Computed values

| crystal | symmetry | theory | zero-frequency electronic refractive index | optical permittivity ε_opt | refractive index at a wavelength of 589 nm | long-wavelength birefringence | optical anisotropy Δn (589 nm) | direct absorption onset at α = 1 μm⁻¹ [eV] |
|---|---|---|---|---|---|---|---|---|
| PuClF | P-6m2 | r2SCAN shifted to the HSE06 gap | 2.78 | 7.74 | 2.72 | 1.585 | 1.470 | 1.16 |